Calculated properties

We ran r2SCAN on AgZrSc (C2/m, monoclinic) and found that its imaginary part of the interband dielectric function at 0.5 eV is 59, its imaginary part of the interband dielectric function at 0.75 eV is 50, its imaginary part of the interband dielectric function at 1 eV is 43, its imaginary part of the interband dielectric function at 1.25 eV is 36, its imaginary part of the interband dielectric function at 1.5 eV is 33 and its imaginary part of the interband dielectric function at 2 eV is 22.
When NbNiCu (P-6m2) is calculated with r2SCAN, the imaginary part of the interband dielectric function at 0.5 eV is 32, the imaginary part of the interband dielectric function at 0.75 eV is 22, the imaginary part of the interband dielectric function at 1 eV is 21, the imaginary part of the interband dielectric function at 1.25 eV is 31, the imaginary part of the interband dielectric function at 1.5 eV is 35 and the imaginary part of the interband dielectric function at 2 eV is 26.
When Y₆PSe₂S₃ (C2/m, monoclinic) is calculated with r2SCAN, the imaginary part of the interband dielectric function at 3 eV is 1.8 and the imaginary part of the interband dielectric function at 5 eV is 5.7.
When GaY₂CaN (P4/mmm, tetragonal) is calculated with r2SCAN, the imaginary part of the interband dielectric function at 3 eV is 12 and the imaginary part of the interband dielectric function at 5 eV is 7.0.
We ran r2SCAN on TcRe₃ (P6₃/mmc, hexagonal) and found that its imaginary part of the interband dielectric function at 0.5 eV is 100, its imaginary part of the interband dielectric function at 0.75 eV is 51, its imaginary part of the interband dielectric function at 1 eV is 33, its imaginary part of the interband dielectric function at 1.25 eV is 26, its imaginary part of the interband dielectric function at 1.5 eV is 24 and its imaginary part of the interband dielectric function at 2 eV is 25.
We ran r2SCAN on Ti3Mn2Co (P4/mmm) and found that its imaginary part of the interband dielectric function at 0.5 eV is 48, its imaginary part of the interband dielectric function at 0.75 eV is 36, its imaginary part of the interband dielectric function at 1 eV is 30, its imaginary part of the interband dielectric function at 1.25 eV is 28, its imaginary part of the interband dielectric function at 1.5 eV is 25 and its imaginary part of the interband dielectric function at 2 eV is 24.
When La₅PS₄ (I4/mmm, tetragonal) is calculated with r²SCAN+rVV10, the imaginary part of the interband dielectric function at 0.5 eV is 15, the imaginary part of the interband dielectric function at 0.75 eV is 3.7, the imaginary part of the interband dielectric function at 1 eV is 2.4, the imaginary part of the interband dielectric function at 1.25 eV is 1.5, the imaginary part of the interband dielectric function at 1.5 eV is 1.2 and the imaginary part of the interband dielectric function at 2 eV is 2.0.
When Zn₂AuCu (Pmmn, orthorhombic) is calculated with r2SCAN, the imaginary part of the interband dielectric function at 3 eV is 12 and the imaginary part of the interband dielectric function at 5 eV is 4.3.
We ran r2SCAN on Pd2PtCu5 (I4/mmm) and found that its imaginary part of the interband dielectric function at 3 eV is 8.9 and its imaginary part of the interband dielectric function at 5 eV is 5.0.
We ran r2SCAN on GaIn₂Ag₂ (C2/m, monoclinic) and found that its imaginary part of the interband dielectric function at 0.5 eV is 79, its imaginary part of the interband dielectric function at 0.75 eV is 71, its imaginary part of the interband dielectric function at 1 eV is 56, its imaginary part of the interband dielectric function at 1.25 eV is 48, its imaginary part of the interband dielectric function at 1.5 eV is 34 and its imaginary part of the interband dielectric function at 2 eV is 20.
We ran r2SCAN on Cu₂Ca₂Ge (C2/c, monoclinic) and found that its imaginary part of the interband dielectric function at 0.5 eV is 47, its imaginary part of the interband dielectric function at 0.75 eV is 46, its imaginary part of the interband dielectric function at 1 eV is 42, its imaginary part of the interband dielectric function at 1.25 eV is 31, its imaginary part of the interband dielectric function at 1.5 eV is 24 and its imaginary part of the interband dielectric function at 2 eV is 19.
We ran r2SCAN on AgMg₃Sr₄ (P4/mmm, tetragonal) and found that its imaginary part of the interband dielectric function at 3 eV is 5.2 and its imaginary part of the interband dielectric function at 5 eV is 1.9.